Computed values

## alpha-quartz silicon(IV) oxide [#154], Cuᵢ-C_{Si} pair, charge +1, atom: O with 1 C at 1.45 Å, 1 Si at 1.68 Å and 1 Cu at 2.06 Å, 1.4 Å from the defect
DFT (r2SCAN) results
ground-state q_Bader(O): -1.36 e
O Bader charge variation ΔQ with respect to the perfect lattice: 0.27 e